Crystal	Symmetry	Theory	Result	expt.
Ni₃Cu₄ intermetallic	I4/mmm	r2SCAN meta-GGA	density 9.29 g/cm³; energy above competing phases 33 meV/atom; cohesive energy 4.19 eV/atom; states at Fermi level 0.65 per eV per atom	-
CaPdIn intermetallic	Pnma	r2SCAN+rVV10	density 6.49 g/cm³; energy above competing phases -27 meV/atom; cohesive energy 3.86 eV/atom; states at Fermi level 0.43 per eV per atom	-
BaSr₂OsO₆(O₂)	P2/m	r2SCAN meta-GGA	density 6.32 g/cm³; energy above competing phases 9 meV/atom; cohesive energy 5.14 eV/atom	-
Hf5N4	R-3m	r2SCAN meta-GGA	density 13.64 g/cm³; energy above competing phases 64 meV/atom; cohesive energy 7.41 eV/atom; states at Fermi level 0.46 per eV per atom	-
Ta₂Au intermetallic	Fmmm	r2SCAN meta-GGA	density 17.61 g/cm³; energy above competing phases 32 meV/atom; cohesive energy 6.56 eV/atom; states at Fermi level 0.56 per eV per atom	-
monocalcium aluminate	P2₁	r2SCAN+rVV10	density 2.98 g/cm³; energy above competing phases 36 meV/atom; cohesive energy 6.36 eV/atom	CaAl2O4 (phase not stated): density 2.981 g/cm³ (298 K, monoclinic)
Ta₄NiAl intermetallic	P4/mcc	r2SCAN meta-GGA	density 13.70 g/cm³; energy above competing phases 46 meV/atom; cohesive energy 6.91 eV/atom; states at Fermi level 0.70 per eV per atom	-
Nb3SeS3	P63/m	r2SCAN+rVV10	density 5.30 g/cm³; energy above competing phases 43 meV/atom; cohesive energy 5.78 eV/atom; states at Fermi level 0.43 per eV per atom	-
calcium nickel rhodium boride (Ca₂NiRh₄B₄)	Fmmm	r2SCAN meta-GGA	density 6.88 g/cm³; energy above competing phases 5 meV/atom; cohesive energy 5.67 eV/atom; states at Fermi level 0.10 per eV per atom	-
barium bismuth oxide (Ba₅Bi₃O₁₁)	Amm2	r2SCAN meta-GGA	density 7.05 g/cm³; energy above competing phases 75 meV/atom; cohesive energy 4.64 eV/atom; states at Fermi level 0.03 per eV per atom	-
manganese cobalt ruthenium arsenide (Mn₃Co₂RuAs₃)	Amm2	r2SCAN meta-GGA	density 8.18 g/cm³; energy above competing phases 46 meV/atom; cohesive energy 4.08 eV/atom; states at Fermi level 0.48 per eV per atom	-
Zr₄BN₂	Cmcm	r2SCAN meta-GGA	density 6.72 g/cm³; energy above competing phases 56 meV/atom; cohesive energy 6.84 eV/atom; states at Fermi level 0.31 per eV per atom	-
cadmium platinum oxide (Cd₆PtO₈)	Fm3̄m	r2SCAN meta-GGA	density 8.15 g/cm³; energy above competing phases 0 meV/atom; cohesive energy 3.49 eV/atom	-
ruthenium arsenide (RuAs₄)	P2₁/c	r2SCAN meta-GGA	density 6.90 g/cm³; energy above competing phases 23 meV/atom; cohesive energy 3.79 eV/atom	-
Sc3VO6	Ia-3	r2SCAN+U	density 4.06 g/cm³; energy above competing phases 14 meV/atom	-
yttrium telluride (Y₄Te₇)	P4̄2m	r2SCAN meta-GGA	density 6.20 g/cm³; energy above competing phases 63 meV/atom; cohesive energy 4.43 eV/atom; states at Fermi level 0.14 per eV per atom	-
CaPd₆Sn₄ intermetallic	P6̄m2	r2SCAN+rVV10	density 9.18 g/cm³; energy above competing phases 10 meV/atom; cohesive energy 4.52 eV/atom; states at Fermi level 0.30 per eV per atom	-
zirconium selenide (ZrSe₅)	Cmcm	vdW-DF3-opt2	density 5.19 g/cm³; energy above competing phases 21 meV/atom; states at Fermi level 0.01 per eV per atom	-
Ti₄AgIn intermetallic	Cmmm	r2SCAN meta-GGA	density 6.44 g/cm³; energy above competing phases 8 meV/atom; cohesive energy 4.13 eV/atom; states at Fermi level 0.57 per eV per atom	-
SmBS3	Pna21	r2SCAN meta-GGA	density 4.29 g/cm³; energy above competing phases -11 meV/atom	-
monoclinic Nb₁₂O₂₉	-	r2SCANh	density 4.58 g/cm³; energy above competing phases -3 meV/atom	-
barium molybdenum oxide (Ba₃Mo₂O₇)	I4/mmm	r2SCAN meta-GGA	density 6.68 g/cm³; energy above competing phases -5 meV/atom; cohesive energy 5.79 eV/atom	-
NdAgOS	P4/nmm	HSE06 hybrid DFT	density 6.82 g/cm³; energy above competing phases 34 meV/atom	-
Zr₄NiZn intermetallic	P4/mmm	r2SCAN meta-GGA	density 6.98 g/cm³; energy above competing phases 31 meV/atom; cohesive energy 5.04 eV/atom; states at Fermi level 0.64 per eV per atom	-
Ca₃Au intermetallic	Pm3̄m	r2SCAN meta-GGA	density 4.44 g/cm³; energy above competing phases 251 meV/atom; cohesive energy 2.67 eV/atom; states at Fermi level 0.57 per eV per atom	-
MgMnPd₆ intermetallic	I4mm	r2SCAN meta-GGA	density 9.90 g/cm³; energy above competing phases 2 meV/atom; cohesive energy 4.11 eV/atom; states at Fermi level 0.79 per eV per atom	-
lead zirconium oxide (PbZr₂O₂)	I4/mmm	r2SCAN meta-GGA	density 8.59 g/cm³; energy above competing phases 106 meV/atom; cohesive energy 6.24 eV/atom; states at Fermi level 0.48 per eV per atom	-
Rh3Si5	P21/c	r2SCAN meta-GGA	density 6.41 g/cm³; energy above competing phases 30 meV/atom; cohesive energy 5.57 eV/atom	-
CaCdPb intermetallic	P6̄2m	r2SCAN meta-GGA	density 7.19 g/cm³; energy above competing phases 9 meV/atom; cohesive energy 2.50 eV/atom; states at Fermi level 0.18 per eV per atom	-
gadolinium zirconium oxide (Gd₂ZrO₅)	Cmcm	r2SCAN meta-GGA	density 6.24 g/cm³; energy above competing phases 54 meV/atom; cohesive energy 7.19 eV/atom	-
Nd3Mg4Ge	I4/mcm	r2SCAN meta-GGA	density 4.55 g/cm³; energy above competing phases 185 meV/atom; states at Fermi level 0.98 per eV per atom	-
HfZrPt₆ intermetallic	P6₃/mmc	r2SCAN meta-GGA	density 18.47 g/cm³; energy above competing phases -2 meV/atom; cohesive energy 6.90 eV/atom; states at Fermi level 0.10 per eV per atom	-